Calculated properties

r2SCAN (Freysoldt) gives threefold-coordinated oxygen vacancy adjacent to Sc in HfO2 at Δμ(O) = −2.6 eV (remark: Fermi level 2 eV below the conduction edge) an E^f of 2.32 eV.